| Formula | Space group | System | Theory | Remark | Result |
|---|---|---|---|---|---|
| K2BF6 | Cm, no. 8 | - | r2SCAN+rVV10 | - | average volume per atom 14.0 Å^3/atom |
| LaAg2Zn (11-20) | R-3m, no. 166 | 11.4 Å thick layer | optB88-vdW | doubtful: it includes the strain energy of another functional's geometry | surface energy σ 0.99 J/m2 |
| NiAl2O4 | I41/amd, no. 141 | vanadium-on-Al substitution, on 1 of 8 sublattice sites | PBEsol | doubtful | lattice parameter along the a axis 5.719 Å; lattice parameter c 8.106 Å; doped-site bond distance d_avg, averaged over the 6 nearest neighbours 1.946 Å; per-atom volume change ΔV/V0 0.923 % |
| EuC2 (100) | I4/mmm, no. 139 | 3.8 Å thick layer | r2SCAN+SOC | - | workfunction 3.59 eV |
| Pt5Ni4Cu | P4/mmm | (110) surface, 5.7 Å film | HSE06 | - | total magnetic moment per atom 0.70 Bohr magnetons per atom |
| SrCa3Au4 | P4/mmm, no. 123 | neutral H interstitial defect (H_i), relative to the pure elements, supercell of 32 atoms | r2SCAN | - | formation energy E_f -0.14 eV |
| Cu3Ga8Ge4 | C2 | - | PBEsol | - | average volume per atom 16.6 Å^3/atom |
| Ta3NbMoS10 | Cm | Cl substituting for S (site 7 of 10), 1 in 30 | r2SCAN+D3(BJ) | - | lattice parameter along the a axis 5.701 Å; lattice parameter b 3.292 Å; lattice parameter c 30.49 Å; doped-site bond distance d_avg, averaged over the 3 nearest neighbours 2.540 Å; per-atom volume change ΔV/V0 -0.061 % |